When V_{Se}⁰ (3-fold site) in laitakarite (Bi4Se3) (in the selenium-rich limit, using a cell of 28 atoms) is calculated with MACE-MPA-0+D3(BJ) (machine-learned potential), the formation energy is 1.83 eV.
We ran PBEsol on Li_{i}⁰ in CdZn3O4 in P3m1, trigonal (32-atom supercell, referenced to the pure elements) and found that its formation energy is -1.30 eV.
We ran PBEsol on a neutral Zn vacancy in CuZn2InSe4 in I-42m (32-atom cell, from the pure elements) and found that its formation energy is 2.23 eV.
When Tl_{Pt}⁰ in PtTl2 in I4/mcm, tetragonal (in the thallium-rich limit, using a cell of 24 atoms) is calculated with LDA (remark: doubtful: it includes the strain energy of another functional's geometry), the formation energy is 0.56 eV.
When a neutral W-on-Si antisite (next to 3 Mo, 5 Si and 2 W) in W2MoSi6 in C222 (36-atom cell, from the pure elements) is calculated with PBE, the formation energy is 3.08 eV.
When V_{Se}⁰ (site 1 of 2) in Pb5Se4Te in C2/m, monoclinic (30-atom supercell, referenced to the pure elements) is calculated with PBEsol, the formation energy is 2.18 eV.
We ran PET-OMAD-S (machine-learned potential) on Ti_{Al}⁰ (site 1 of 4) in Ti3Al5 in Pmmm, orthorhombic (in the titanium-rich limit, using a cell of 32 atoms) and found that its formation energy is 0.06 eV.
When Bi_{Te}⁰ (site 2 of 8) in a sheet of Bi5SbSeTe8 (30-atom supercell, referenced to the pure elements) is calculated with PET-MAD-S 1.6 (machine-learned potential), the formation energy is 0.66 eV.
When Ge_{i}⁰ in Ge3Si5 in P3m1, trigonal (in the silicon-rich limit, using a cell of 32 atoms) is calculated with LDA, the formation energy is 2.96 eV.
We ran LAK on a neutral Cl vacancy in rock-salt AgCl in Fm-3m (32-atom cell, Ag-rich) (remark: doubtful: it includes the strain energy of another functional's geometry) and found that its formation energy is 0.88 eV.
We ran PBEsol on a neutral Hf vacancy (site 2 of 2) in Hf3ZrO8 in Amm2 (24-atom cell, from the pure elements) (remark: doubtful: it includes the strain energy of another functional's geometry) and found that its formation energy is 17.29 eV.
When H_{i}⁰ in sinoite (Si2N2O) (40-atom supercell, referenced to the pure elements) is calculated with LDA (remark: doubtful: it includes the strain energy of another functional's geometry), the formation energy is 2.68 eV.
When a neutral Ge vacancy in SnGeSiN4 in P21/m (28-atom cell, from the pure elements) is calculated with LDA, the formation energy is 10.01 eV.
We ran MACE-MPA-0 (machine-learned potential) on V_{N}⁰ (site 2 of 4) in HfZr2N3 in P-3m1, trigonal (36-atom supercell, referenced to the pure elements) and found that its formation energy is 3.10 eV.
We ran PBE on N_{i}⁰ in ZrN in I4/mmm, tetragonal (biaxially strained by -0.75% in the (001) plane, supercell of 32 atoms, zirconium-rich) and found that its formation energy is 6.76 eV.
When V_{Ta}⁰ in TaAl in R-3m, rhombohedral (in the tantalum-rich limit, using a cell of 32 atoms) is calculated with PBE (remark: doubtful), the formation energy is 1.94 eV.
We ran MACE-MPA-0+D3(BJ) (machine-learned potential) on V_{Hf}⁰ in 1T-HfS2 in P-3m1, trigonal (biaxially strained by -3% in the (0001) plane, supercell of 27 atoms, hafnium-rich) (remark: doubtful: the cell, or its vacuum, may be too small for this result) and found that its formation energy is 7.21 eV.
When V_{Li}⁰ (site 2 of 2) in Li3BS3 in Pnma, orthorhombic (28-atom supercell, referenced to the pure elements) is calculated with PBEsol+D3(BJ) (remark: doubtful: it includes the strain energy of another functional's geometry), the formation energy is 3.67 eV.
We ran PBEsol on a neutral Ga-on-Al antisite (site 2 of 4) in GaAlN2 in Pm (32-atom cell, from the pure elements) and found that its formation energy is 1.79 eV.
We ran PET-OMAD-S (machine-learned potential) on Ge_{Si}⁰ (site 2 of 5) in Ti8Si7Ge in P2/m, monoclinic (32-atom supercell, referenced to the pure elements) (remark: doubtful) and found that its formation energy is 0.20 eV.
We ran SevenNet-l3i5 (machine-learned potential) on W_{V}⁰ in VW2N3 in R32, rhombohedral (24-atom supercell, referenced to the pure elements) and found that its formation energy is 2.08 eV.
When Cd_{Mg}⁰ in Mg2CdZnO4 in P4/mmm, tetragonal (32-atom supercell, referenced to the pure elements) is calculated with PBEsol, the formation energy is 3.33 eV.
We ran SevenNet-l3i5 (machine-learned potential) on V_{Ta}⁰ in TaNbRu6 in C2/m, monoclinic (32-atom supercell, referenced to the pure elements) and found that its formation energy is 3.19 eV.
When V_{H}⁰ in tetragonal CsHF2 in I4/mcm, tetragonal (32-atom supercell, referenced to the pure elements) is calculated with PBEsol+D3, the formation energy is 4.03 eV.